Simulation summary

Formula & Space group & Case & Theory & Remark & Result \\
\hline
LuPtSn & P-62m, no. 189 & +1% biaxial strain in the (0001) plane & SCAN & - & electronic DOS in a window of about ±0.2 eV centered on the Fermi energy 0.308 states/eV per atom \\
RuRhAl & I4mm, no. 107 & on the lattice of RuCuAl & PBE & - & electronic DOS in a window of about ±0.2 eV centered on the Fermi energy 1.413 states/eV per atom; mean Fermi velocity ⟨v$_{F}$⟩ 2.180 10⁵ m/s \\
NiAl$_{2}$ & I4/mmm, no. 139 & -1% biaxial strain in the (001) plane & RPBE & - & electronic DOS in a window of about ±0.2 eV centered on the Fermi energy 0.282 states/eV per atom; mean Fermi velocity ⟨v$_{F}$⟩ 7.624 10⁵ m/s; E(ε) − E(0) 1.322 meV per atom; average in-plane normal stress (+ tensile, − compressive) -1.162 GPa \\
Ni$_{2}$ZnC & Fm-3m, no. 225 & - & revPBE & - & electronic DOS in a window of about ±0.2 eV centered on the Fermi energy 0.871 states/eV per atom; mean Fermi velocity ⟨v$_{F}$⟩ 2.801 10⁵ m/s \\
Hf$_{2}$TiVN$_{4}$ & P4mm, no. 99 & -1.2% uniaxial strain along [100] & revTPSS & - & electronic DOS in a window of about ±0.2 eV centered on the Fermi energy 0.491 states/eV per atom \\
ZrTa$_{2}$B$_{3}$ & P-3m1, no. 164 & on the lattice of ZrTa2C3 & PBE & - & electronic DOS in a window of about ±0.2 eV centered on the Fermi energy 0.239 states/eV per atom \\
Au3CuSn4 & C2/m & -2% biaxial strain in the (001) plane & r2SCAN & - & electronic DOS in a window of about ±0.2 eV centered on the Fermi energy 0.323 states/eV per atom; E(ε) − E(0) 6.568 meV per atom; average in-plane normal stress (+ tensile, − compressive) -2.339 GPa \\
TaCrN$_{2}$ & Pmm2, no. 25 & - & PBEsol & - & electronic DOS in a window of about ±0.2 eV centered on the Fermi energy 0.454 states/eV per atom; mean Fermi velocity ⟨v$_{F}$⟩ 2.613 10⁵ m/s \\
ordered W$_{0.5}$Mo$_{0.5}$ & Cmmm, no. 65 & -2% biaxial strain in the (100) plane & RPBE & - & electronic DOS in a window of about ±0.2 eV centered on the Fermi energy 0.534 states/eV per atom \\
HfTeSe$_{2}$ & - & free-standing 2D crystal, on the lattice of HfTeS2 & PBE & doubtful & electronic DOS in a window of about ±0.2 eV centered on the Fermi energy 0.059 states/eV per atom \\
Fe$_{3}$CoS$_{2}$Se$_{2}$ & Pm, no. 6 & -3% uniaxial strain along [100] & PBEsol & - & electronic DOS in a window of about ±0.2 eV centered on the Fermi energy 0.766 states/eV per atom; E(ε) − E(0) 8.703 meV per atom; axial stress under uniaxial loading (tensile positive) -7.157 GPa \\
hexagonal close-packed columbium & - & - & WC & - & electronic DOS in a window of about ±0.2 eV centered on the Fermi energy 1.366 states/eV per atom \\
MoTiN$_{2}$ & P-6m2, no. 187 & on the lattice of ZrTiN2 & PBEsol & - & electronic DOS in a window of about ±0.2 eV centered on the Fermi energy 0.713 states/eV per atom; mean Fermi velocity ⟨v$_{F}$⟩ 3.023 10⁵ m/s \\
Cd$_{2}$Sn$_{2}$S$_{3}$Te & Pmmm, no. 47 & at 4 GPa & PBE & - & electronic DOS in a window of about ±0.2 eV centered on the Fermi energy 0.198 states/eV per atom \\
Fe$_{7}$W & Im-3m, no. 229 & +2.25% shear strain between [110] and [001] & PW91 & - & electronic DOS in a window of about ±0.2 eV centered on the Fermi energy 0.601 states/eV per atom; spin polarisation near the Fermi level -0.17 %; maximum local spin moment 2.433 μ_B; E(ε) − E(0) 2.388 meV per atom; shear stress 2.888 GPa \\
SnPbSi & P3m1, no. 156 & - & MS2 & - & electronic DOS in a window of about ±0.2 eV centered on the Fermi energy 0.225 states/eV per atom \\
Ga$_{4}$NPAs$_{2}$ & R3m, no. 160 & - & LDA & - & electronic DOS in a window of about ±0.2 eV centered on the Fermi energy 0.071 states/eV per atom \\
Co3Ni4Cu3 & P3m1 & -3% biaxial strain in the (0001) plane & r2SCAN & - & electronic DOS in a window of about ±0.2 eV centered on the Fermi energy 0.703 states/eV per atom; spin polarisation near the Fermi level -58.04 %; maximum local spin moment 1.988 μ_B \\
Sn2PbSi & P-4m2 & - & TPSS & doubtful & electronic DOS in a window of about ±0.2 eV centered on the Fermi energy 0.130 states/eV per atom \\
BaCoFeAs$_{2}$ & I-4m2, no. 119 & +2% biaxial strain in the (001) plane, other dimensions held & PBE & - & electronic DOS in a window of about ±0.2 eV centered on the Fermi energy 0.620 states/eV per atom; E(ε) − E(0) 8.946 meV per atom; average in-plane normal stress (+ tensile, − compressive) 3.629 GPa \\
AlBNP & P3m1, no. 156 & - & r²SCAN+rVV10 & - & electronic DOS in a window of about ±0.2 eV centered on the Fermi energy 0.190 states/eV per atom \\
ordered In$_{0.5}$Ga$_{0.5}$As & P4/mmm, no. 123 & - & PBE & - & electronic DOS in a window of about ±0.2 eV centered on the Fermi energy 0.398 states/eV per atom; mean Fermi velocity ⟨v$_{F}$⟩ 8.488 10⁵ m/s \\
MnPt$_{4}$Ni$_{3}$ & P4mm, no. 99 & - & r2SCAN & - & electronic DOS in a window of about ±0.2 eV centered on the Fermi energy 0.987 states/eV per atom; spin polarisation near the Fermi level -57.24 %; maximum local spin moment 3.872 μ_B \\
rock-salt vanadium(III) nitride & - & - & MS2 & - & electronic DOS in a window of about ±0.2 eV centered on the Fermi energy 0.826 states/eV per atom; mean Fermi velocity ⟨v$_{F}$⟩ 4.292 10⁵ m/s \\